Computed values

DFT (r2SCAN) run on AlPt2In [Cmcm, #63], keeping the MgPt2In lattice finished: calculated energy gap = 0.00 eV
hybrid DFT (HSE06) run on Mn4Pd3Fe [P4/mmm, #123] finished: volume per atom = 15.4 Å^3/atom